Compound	Case	Theory	Remark	Core-level Si 2p binding-energy shift (relative to the same atom without the defect) [eV]
Si(001)–SiO₂ interface	Si atom (bonded to 3 O at 1.62 to 1.64 Å and 1 Si at 2.48 Å; 1.2 Å from the defect's centre; 2.9 Å into the amorphous SiO2 from the interface) at an O vacancy (charge 0; 3.9 Å into the amorphous SiO2 from the interface) in a stack	r2SCAN ΔSCF on HSE06 geometries	atoms' shifts narrowly missed their lab check; one small model of the interface; the frozen core made Si's shifts 12% too large in test molecules	-0.49